Computed values

At the PBEsol level, ordered Mg<sub>0.875</sub>Zn<sub>0.125</sub>Se<sub>0.75</sub>Te<sub>0.25</sub> [No. 38] (remark: doubtful) shows a m<sub>h</sub>* (harmonic average over directions) of 0.678 m_0.
According to PBE, Sn<sub>4</sub>Cu<sub>3</sub>Au<sub>4</sub>Pd [No. 12] (+1.6% axial strain in the [010] direction) has a volume of 19.0 A^3/atom.
According to PBEsol, Cu<sub>2</sub>Ni [No. 139] (cell parameters taken from PtCu<sub>2</sub>) has a ⟨v<sub>F</sub>⟩ of 4.199 10⁵ m/s, a ħω_p (directional average) of 5.361 eV, an ab-plane unscreened plasma frequency of 5.369 eV, a ħω_p,c of 5.345 eV, a direction-averaged ρλ of 8.517 10⁻¹⁶ Ω m² and a basal-plane resistivity scaling figure of merit (ρ<sub>0λ</sub>) of 7.969 10⁻¹⁶ Ω m².
According to PBE, Ba₂VRuO₆ [P4/mmm] has a volume of 12.8 A^3/atom.
At the HSE06 level, ordered Ga<sub>0.5</sub>Al<sub>0.5</sub>Sb<sub>0.25</sub>P<sub>0.25</sub>As<sub>0.5</sub> [No. 39] (-1.5% equibiaxial strain in (010)) shows a computed E<sub>g</sub> (direct) of 1.396 eV.
According to PBE, rhombohedral NbNaO<sub>3</sub> [No. 161] (-0.75% axial strain in the [0001] direction) has an average transverse strain of 0.165 %.
According to PET-OMat-S (machine-learned potential), PbSi<sub>4</sub>C<sub>5</sub> [No. 160] (+1% axial strain in the [0001] direction) has an elastic strain energy of 1.496 meV atom⁻¹ and a uniaxial tensile stress (negative in compression) of 3.996 GPa.
At the PW91 level, In<sub>2</sub>Ba<sub>3</sub>O<sub>5</sub>Cl<sub>2</sub> [No. 139] shows a second-order elastic constant C<sub>33</sub> of 78.03 GPa, a second-order elastic constant C<sub>44</sub> of 22.71 GPa, a ν (Hill average) of 0.300, a speed of sound (longitudinal, polycrystalline) of 4.295 km/s, a shear sound speed (polycrystalline) of 2.295 km/s and a θ<sub>D</sub> from the mean sound velocity of 282.6 K.
According to PBEsol, Al<sub>3</sub>AsSb<sub>2</sub> [No. 156] has a computed VBM–CBM gap of 0.29 eV.
According to PBEsol, Si<sub>2</sub>CGe [No. 6] (-0.75% equibiaxial strain in (001)) has a near-Fermi-level density of states (DOS, window half-width ≈ 0.4 eV) of 0.136 states/eV per atom, an elastic strain energy of 1.745 meV atom⁻¹ and a ⟨σ<sub>∥</sub>⟩ (tension positive) of -2.113 GPa.
According to PBEsol, ordered Ba<sub>0.5</sub>Sr<sub>0.5</sub>ZrO<sub>3</sub> [No. 25] has a lowest zone-center optical phonon frequency (negative if imaginary) of 45.90 cm⁻¹.
According to PBEsol, trigonal Ti<sub>2</sub>C [No. 166] (remark: without LO-TO splitting) has a maximum zone-center phonon frequency (no LO-TO splitting) of 655 cm⁻¹.
According to HSE06, ordered CsCl<sub>0.5</sub>Br<sub>0.5</sub> [No. 123] (+3.6% equibiaxial strain in (001)) has a computed VBM–CBM gap of 5.72 eV.
According to PBE, Cu<sub>2</sub>NiCo [No. 44] (-1.5% axial strain in the [001] direction) has a net magnetic moment μ of 0.50 μB per atom.
According to LDA, HfTi7N8 [P2/m] (-1% biaxial strain in the (100) plane) has a near-Fermi-level density of states (DOS, window half-width ≈ 0.4 eV) of 0.375 states/eV per atom, an elastic strain energy of 3.962 meV atom⁻¹ and a ⟨σ<sub>∥</sub>⟩ (tension positive) of -6.793 GPa.
According to PET-OMat-S (machine-learned potential), ordered Hf<sub>0.5</sub>Zr<sub>0.5</sub>Se<sub>2</sub> [No. 115] has an enthalpy of formation of -1.05 eV/atom.